DFT results

According to r2SCAN+rVV10, a neutral Te atom on Si's site in clean silicon (111) surface with a 2×2 array of adatoms (surface cell area 1.54 nm²) (remark: this method missed its lab check; includes a rearrangement of the surface) has an E_seg (layer 6 → adatom site), negative if favorable of -2.99 eV, an E_seg, 6th atomic layer → surface-layer site below an adatom, negative if favorable of -1.99 eV, an E_seg(L6→L1, threefold), negative for favourable segregation of -2.49 eV, an E_seg (layer 6 → layer 2), negative if favorable of -1.06 eV and a segregation energy from the 6th to the 3rd atomic layer, negative if favorable of -0.72 eV.

According to HSE06-D3(BJ)//r2SCAN+rVV10, a neutral Al atom on Ge's site in clean Ge(111)-2×2 with adatoms (1.66 nm² cell) (remark: r2SCAN+rVV10 missed its lab check; may include the trapping of the dopant's carrier) has an E_seg (layer 6 → adatom site), negative if favorable of -0.22 eV, an E_seg, 6th atomic layer → surface-layer site below an adatom, negative if favorable of -0.11 eV, an E_seg(L6→L1, threefold), negative for favourable segregation of 0.24 eV, an E_seg (layer 6 → layer 2), negative if favorable of -0.23 eV and a segregation energy from the 6th to the 3rd atomic layer, negative if favorable of -0.17 eV.